| Crystal | Case | Method | Remark | log10 of the equilibrium fractional coverage by the intact molecule at 250 °C, ignoring reactions |
|---|---|---|---|---|
| clean (111) surface of copper | (ethylcyclopentadienyl)(pyrrolyl)ruthenium adsorbed on a full inhibitor layer of aniline (bound by aniline → C6H6N* + ½ H2; 5.4 per nm²), in-plane cell area 1.48 nm², pressure of the gas 10 Pa | transition-state theory on r2SCAN+rVV10 | not checked against measurements; with estimated vibrations | -9.9 |
| alpha-cristobalite SiO2(101) with 4.9 surface hydroxyls per nm² present as single silanols | (cyclopentadienyl)tris(dimethylamido)hafnium adsorbed, in-plane cell area 1.63 nm², pressure of the gas 10 Pa | transition-state theory on rev-vdW-DF2//r2SCAN+rVV10 | not checked against measurements | -6.9 |
| clean (110) surface of tungsten | bis(cyclopentadienyl)dimethylhafnium adsorbed on a full inhibitor layer of butanethiol (bound by BuSH → C4H9S* + ½ H2; 6.1 per nm²), in-plane cell area 1.48 nm², pressure of the gas 10 Pa | transition-state theory on rev-vdW-DF2//r2SCAN+rVV10 | not checked against measurements; with estimated vibrations | -11.0 |
| amorphous Si3N4 with 4.3×10¹⁴ cm⁻² NH2 and 4.3×10¹⁴ cm⁻² NH | tricarbonyl(trimethylenemethane)ruthenium adsorbed on a full inhibitor layer of phenol (bound by phenol → C6H5O* + H*; 1.7 per nm²), less one molecule per cell,, in-plane cell area 1.16 nm², pressure of the gas 10 Pa | transition-state theory on rev-vdW-DF2//r2SCAN+rVV10 | not checked against measurements; one patch of a glass that a learned potential made; the slab has a lower form; with estimated vibrations | -8.2 |
| amorphous HfO2 slab terminated by 6.7 F per nm² | tetrakis(ethylmethylamido)hafnium adsorbed, in-plane cell area 1.19 nm², pressure of the gas 10 Pa | transition-state theory on r2SCAN+rVV10 | not checked against measurements; crowded by its periodic images; one patch of a glass that a learned potential made; the slab has a lower form | 0.0 |
| clean (111) surface of rhodium | HfCl4 adsorbed on a full inhibitor layer of aniline (bound by aniline → C6H6N* + ½ H2; 3.0 per nm²), less one molecule per cell,, in-plane cell area 0.99 nm², pressure of the gas 10 Pa | transition-state theory on optB88-vdW//r2SCAN+rVV10 | not checked against measurements; its electronic state is in doubt; r2SCAN+rVV10's magnetism here may be an artefact; the inhibitors move aside, over an unknown barrier; with estimated vibrations | 0.0 |
| clean (111) surface of platinum | tricarbonyl(trimethylenemethane)ruthenium adsorbed on a full inhibitor layer of 3-hexyne (bound by hexyne → C6H9* + ½ H2; 3.0 per nm²), less one molecule per cell,, in-plane cell area 1.67 nm², pressure of the gas 10 Pa | transition-state theory on r2SCAN+rVV10 | not checked against measurements; it binds more strongly between the inhibitors; rates may be too high at low temperature; with estimated vibrations | -8.2 |
| clean (0001) surface of ruthenium | tricarbonyl(trimethylenemethane)ruthenium adsorbed on a full inhibitor layer of butyltrihydroxysilane (bound by Si(nBu)(OH)3 → SiC4H11O3* + ½ H2; 5.1 per nm²), less one molecule per cell,, in-plane cell area 1.57 nm², pressure of the gas 10 Pa | transition-state theory on rev-vdW-DF2//r2SCAN+rVV10 | not checked against measurements; the reference layer relaxed to a lower form; with estimated vibrations | -10.1 |
| disordered RuO2 layer on Ru(0001), with 3.8 OH per nm² (a model of ruthenium's native oxide), carrying the product of O-H* + Ru(tmm)(CO)3 → O-Ru(CO)3(tmm·H)* | H2 adsorbed, in-plane cell area 1.57 nm², pressure of the gas 10 Pa | transition-state theory on rev-vdW-DF2//r2SCAN+rVV10 | not checked against measurements; its electronic state is in doubt; one patch of a glass that a learned potential made; the reference surface relaxed to a lower form | -8.3 |
| pristine (100) surface of TiN | bis(ethylcyclopentadienyl)ruthenium adsorbed on a full inhibitor layer of 1-octanethiol (bound by OctSH → C8H17S* + ½ H2; 5.6 per nm²), less one molecule per cell,, in-plane cell area 1.78 nm², pressure of the gas 10 Pa | transition-state theory on rev-vdW-DF2//r2SCAN+rVV10 | not checked against measurements; the reference layer relaxed to a lower form; with estimated vibrations | -10.2 |
| amorphous Al2O3 with 7.2 OH per nm², carrying the product of O-H* + Ru(EtCp)(NC4H4) → O-Ru(EtCp)* + pyrrole | H2 adsorbed, 1.11 nm² cell, gas at 10 Pa | transition-state theory on rev-vdW-DF2//r2SCAN+rVV10 | not checked against measurements; one patch of a glass that a learned potential made; the precursor's own reaction is doubtful; the reference surface relaxed to a lower form; the slab has a lower form | -9.4 |
| bare Mo(110) | Mo(CO)6 adsorbed on a full inhibitor layer of butyltrihydroxysilane (bound by Si(nBu)(OH)3 → SiC4H11O3* + ½ H2; 5.2 per nm²), less one molecule per cell,, 1.54 nm² cell, gas at 10 Pa | transition-state theory on optB88-vdW//r2SCAN+rVV10 | not checked against measurements; the reference layer relaxed to a lower form; with estimated vibrations | -7.1 |